Calculated properties

When BrCl2Na3 (Immm, no. 71) is calculated with WC, the theoretical min. direct gap is 4.516 eV.
When Sc2AlN3 (scandium aluminum nitride) (P-3m1, no. 164) is calculated with DFT (r2SCAN), the theoretical min. direct gap is 1.734 eV.
We ran DFT (LDA) on Li7TaO6 (R3) (+4.5% uniaxial strain along [0001], other dimensions held) and found that its theoretical min. direct gap is 4.664 eV.
We ran DFT-PBEsol on W2MoO9 (tungsten molybdenum oxide) (Cmmm, no. 65) (biaxial ε_∥ = +1.5%, (100) plane) and found that its theoretical min. direct gap is 1.018 eV.
When GeSi3 (P21/m, no. 11) is calculated with HSE03, the theoretical min. direct gap is 0.720 eV.
We ran WC on Mg6ZnSe7 (R-3m) and found that its theoretical min. direct gap is 1.551 eV.
When cubic Na3SbSe4 (I-43m) is calculated with DFT-PBEsol, the theoretical min. direct gap is 0.878 eV.
We ran DFT-PBEsol on zinc germanium nitride (P21/c, no. 14) (-1% strain applied along the [100] axis) and found that its theoretical min. direct gap is 1.472 eV. In experiments on ZnGeN2 (Pna21), the band gap is 3.4 eV (vapor-liquid-solid grown, photoluminescence).